| Crystal | Symmetry | Case | Method | Remark | Result |
|---|---|---|---|---|---|
| Nb₂Pt | I4/mcm | - | TM | - | density of states within about 0.2 eV of the Fermi energy 0.907 states/eV per atom |
| Hf₃TaN₄ | Pmm2 | under uniaxial strain of +2.25% in the [100] direction, other dimensions fixed | r2SCAN | - | density of states within about 0.2 eV of the Fermi energy 0.309 states/eV per atom; energy relative to the unstrained structure 9.922 meV per atom; σ_uniaxial (tensile > 0) 12.08 GPa |
| PtAu5 | Cmmm | -3.6% biaxial strain in the (100) plane | HISS | - | density of states within about 0.2 eV of the Fermi energy 0.206 states/eV per atom; energy relative to the unstrained structure 17.13 meV per atom; average of the two in-plane principal stresses (tension taken as positive) -5.692 GPa |
| AlZn3 | Pm-3m | on the lattice of AlPd3 | r2SCAN | - | density of states within about 0.2 eV of the Fermi energy 0.280 states/eV per atom; average vF 13.92 10⁵ m/s |
| Au₃InBi₂ | I4/mmm | - | OFR2 | doubtful | density of states within about 0.2 eV of the Fermi energy 0.469 states/eV per atom |
| CuNb₂S₅O | P1 | under uniaxial strain of +3% in the [010] direction | r²SCAN+rVV10 | - | density of states within about 0.2 eV of the Fermi energy 0.283 states/eV per atom; energy relative to the unstrained structure 2.961 meV per atom; σ_uniaxial (tensile > 0) 1.490 GPa |
| HfFe₄Au | F-43m | - | PBEsol | - | density of states within about 0.2 eV of the Fermi energy 1.024 states/eV per atom; spin polarization around the Fermi energy -45.47 %; arithmetic mean of the Voigt and Reuss shear moduli 100.4 GPa; E_Hill 256.6 GPa; C11 296.2 GPa; C12 140.3 GPa |
| Hf₄Cr | I4/m | constrained to the Hf₄W lattice | PBEsol | - | density of states within about 0.2 eV of the Fermi energy 1.286 states/eV per atom |
| VPd₂Al | Fm-3m | - | LDA (VWN) | not the ground state | density of states within about 0.2 eV of the Fermi energy 1.308 states/eV per atom; average vF 2.116 10⁵ m/s; spin polarization around the Fermi energy 44.73 %; largest local spin magnetic moment μ_spin 1.262 μB |
| CaCo2SiSb | I4mm | +2.4% biaxial strain in the (001) plane, other dimensions held | rMS-RPBEl | - | density of states within about 0.2 eV of the Fermi energy 0.665 states/eV per atom |
| TiNbZn₂ | P4/mmm | under uniaxial strain of +2% in the [100] direction | PBEsol+SOC | - | density of states within about 0.2 eV of the Fermi energy 0.690 states/eV per atom; average vF 3.713 10⁵ m/s |
| Gd2Ni2Si5Ge | Amm2 | - | PBEsol+SOC | - | density of states within about 0.2 eV of the Fermi energy 0.343 states/eV per atom; largest local spin magnetic moment μ_spin 6.674 μB; largest magnitude of the atomic orbital moment μL 0.116 μB |